| compound | space group | case | method | remark | result |
|---|---|---|---|---|---|
| SiMe3Cl adsorbed on bare Ge(100), with buckled dimers (p(2×2)) | - | coverage 0.78 per nm², intact | RPA+rSE@PBEsol//r²SCAN+rVV10 | not checked against measurements | ΔE$_{ads}$ (negative means binding) -0.57 eV |
| gas-phase dissociative electron attachment e⁻ + MoCl4(NCMe)2 → MoCl3(NCMe)2 + Cl⁻ | - | NCMe: acetonitrile | B2GP-PLYP-D3(BJ)//ωB97X-D3(BJ) | not checked against measurements | thermochemical threshold at 0 K -0.55 eV |
| HfCp(NMe2)3 adsorbed on bare RuO2(110) | - | coverage 0.85 per nm², reacted: its Hf on 3 O and 1 Ru, 2 of its N on 1 Ru, rearranged, and in the adsorbate 5 Hf-C bonds opened and 1 C-N bond formed | rev-vdW-DF2 | the same calculation in r2SCAN+rVV10 missed its lab check; other products may be lower | energy of reactive adsorption from the gas phase, negative for exothermic adsorption -4.52 eV |
| vapor-phase elimination of atomic H from AsH$_{2}$(CF$_{3}$) to give AsH(CF$_{3}$) | - | - | CCSD(T)//ωB97X-D3(BJ) | not checked against measurements | bond cleavage energy at 0 K 3.13 eV |
| clean (0001) facet of Ru | - | reaction HfCp(NMe2)3 → C11H22HfN3* + H* (by C-H scission; HfCp(NMe2)3 = (cyclopentadienyl)tris(dimethylamido)hafnium) at a full inhibitor layer of benzaldehyde (bound by benzaldehyde → C7H5O* + ½ H2; 2.5 per nm²), less one molecule per cell,, 1.57 nm² cell | rev-vdW-DF2//r²SCAN+rVV10 | not checked against measurements; an unconfirmed saddle | E$_{TS}$ − E(separated reactants) -0.25 eV; activation barrier from the adsorbed state 0.73 eV; change in transition-state energy on inhibition, inhibited minus uninhibited, most favourable site on each surface 2.08 eV |
| SiCl$_{2}$I$_{2}$ adsorbed on the Si-terminated NiSi$_{2}$(111) surface | - | - | rev-vdW-DF2 | - | zero-point energy change on adsorption (ΔZPE) 0.02 eV; q$_{Bader}$(ads) -0.02 e; work function shift on adsorption at 1 adsorbate per 1.15 nm² -0.05 eV; wavenumber of the stiffest harmonic adsorbate mode 561 cm⁻¹ |
| (101) face of alpha-cristobalite SiO$_{2}$ carrying 4.9 hydroxyls per square nanometre as single silanols | - | Hf atom (in CH4Cl2HfN; bonded to N and 2 Cl, and to 2 O of the surface) of the adsorbed product of the step O-HfCl3* + MeNH2 → O-HfCl2(NHMe)* + HCl (earlier: HfCl4 binds at O-H and loses Cl as HCl), coverage 0.61 per nm² | PBEsol ΔSCF on r²SCAN+rVV10 geometries | its lab check passed, but had no case like this; its calibration, in a metal, may not carry over; the product may have lower forms; less sure for a transition metal in a compound | Hf 4f7/2 binding energy (referenced to the vacuum level of the adsorbate-free surface, calibrated to one measured line) 22.47 eV |
| polar orthorhombic (Pca21) ZrO2 with Ga on 6.25% of the cation sites and Nb on 6.25% of the cation sites | - | stress-free, one quasi-random Zr28Ga2Nb2O64 cell | PBEsol | not checked against measurements | VRH bulk modulus 190 GPa; G$_{H}$ 94 GPa |
| α-Al2O3 | R-3c | interstitial Fe, charge +3, spin 1/2, about Ci symmetry, nucleus: O with 1 Fe at 1.89 Å and 4 Al at 1.90 to 2.14 Å, 1.89 Å from the atom with the most spin, mean of 2 alike | r²SCAN on HSE06 geometries | in a test radical the isotropic part was over 25% off the all-electron value | a$_{iso}$(¹⁷O) -1.91 MHz; axial component of the ¹⁷O hyperfine tensor, (A∥ − A$_{iso}$)/2 -2.77 MHz |
| CH$_{3}$CHNCH$_{3}$* → CH$_{3}$CNCH$_{3}$* + H* on the Al-terminated RuAl(100) surface | - | - | RPBE//rev-vdW-DF2 | not checked against measurements | energy of reaction with all species adsorbed separately -0.21 eV |
| Si–O bond cleavage in SiF$_{3}$-OSiH$_{3}$ (SiO$_{2}$ cluster model) by HF with acetic acid in aqueous solution | - | 3 further explicit waters, etchant at 1 mol/L, its parts already together, associative path | PBE0-D3(BJ)/SMD//B3LYP-D4 | this method missed its lab check | Gibbs free energy of the reactant complex relative to the separated reactants at 25 °C 27.2 kJ/mol; ΔG‡(TS1) vs. separated reactants (Si–F formation + H transfer, 25 °C) 30.9 kJ/mol; free energy of intermediate 1 (adduct) at 25 °C with respect to the separated reactants 1.8 kJ/mol; ΔG(TS2) vs. separated reactants (Si–O formation, 2 H transfers, 25 °C) 20.6 kJ/mol; second-intermediate free energy referenced to the free reactants (adduct, 25 °C) 2.2 kJ/mol; relative Gibbs energy of TS3 (Si-O scission, 25 °C, separated reactants = 0) 24.5 kJ/mol |
| N(CH$_{3}$)$_{3}$ loss from surface-bound Al(N(CH$_{3}$)$_{3}$), with both fragments remaining adsorbed, on Al/Sc-terminated Al$_{3}$Sc(111) | - | - | r²SCAN+rVV10//rev-vdW-DF2 | the same calculation in rev-vdW-DF2 missed its lab check | transition-state energy relative to the adsorbed reactant 0.83 eV |